First-principles data

Task: estimate the PBEsol on r2SCAN+rVV10 geometries result for a free-standing (100)-cut membrane of rutile-structured TiO<sub>2</sub> (P42/mnm) comprising 6 cationic layers (double-sided adsorption, 5 H<sub>2</sub>O per side per (2×2) cell of 54 Å²) (remark: not checked against measurements; these methods wrongly put other TiO2 phases below rutile).
Answer: relative energy (bulk P42/mnm rutile plus free H<sub>2</sub>O at 0 K taken as zero) -163.3 meV per cation